First-principles data

We ran DFT-HSE06 on substrate-free 1L black phosphorus (phosphorene) with one adsorbed N atom (remark: the same atoms are lower as another defect; not checked against measurements) and found that its ΔHf(q = 0) vs N₂ gas is 1.73 eV.
When a single H atom adsorbed on a suspended 2H-MoS₂ monolayer is calculated with r²SCAN+rVV10 (remark: not checked against measurements), the ΔHf(q = 0) vs H₂ gas is 1.57 eV.
We ran r²SCAN+rVV10 on free-standing 2H-phase WSe₂ monolayer with one Se atom replaced by CH₂ (remark: a lower bound, as the guest's own compounds aren't counted; not checked against measurements) and found that its charge-neutral formation energy, W-rich limit, C from graphite, H from the H₂ molecule is 0.93 eV and its charge-neutral formation energy, Se-rich limit, C from graphite, H from the H₂ molecule is 1.74 eV.
We ran DFT-HSE06 on Mn_W–H_ad defect pair in a free-standing trigonal-prismatic (2H) WS₂ monolayer (remark: a hybrid suits the metal reservoir poorly; a lower bound, as the guest's own compounds aren't counted; not checked against measurements) and found that its formation energy when neutral (W-rich, with Mn from α-Mn and H from H2 gas) is 2.89 eV and its formation energy when neutral (S-rich, with Mn from α-Mn and H from H2 gas) is 0.15 eV.
When substitutional Y on the Mo site in freestanding 2H-MoTe₂ monolayer is calculated with rev-vdW-DF2 (remark: not checked against measurements), the formation energy of the neutral defect relative to bulk hcp Y and bulk bcc Mo is -0.39 eV.
When W substitutional at the Zr site of freestanding single-layer 1T-ZrS₂ is calculated with r²SCAN+rVV10 (remark: not checked against measurements), the formation energy when neutral (from bcc W and hcp Zr) is 4.57 eV.
We ran DFT-HSE06 on N substituting for Se beside an empty Se site in the other Se sublayer of an unsupported 2H-MoSe₂ monolayer (remark: a lower bound, as the guest's own compounds aren't counted; not checked against measurements) and found that its E^f(q = 0) at the Mo-rich limit, N chemical potential set by gaseous N₂ is 1.24 eV and its E^f(q = 0) at the Se-rich limit, N chemical potential set by gaseous N₂ is 3.55 eV.
We ran DFT-HSE06 on Ag substitutional at the Pt site of freestanding single-layer 1T-PtS₂ (remark: a hybrid suits the metal reservoir poorly; a lower bound, as the guest's own compounds aren't counted; not checked against measurements) and found that its E_f (q = 0, Pt-rich, μ_Ag = μ(fcc Ag)) is 3.52 eV and its E_f (q = 0, S-rich, μ_Ag = μ(fcc Ag)) is 2.09 eV.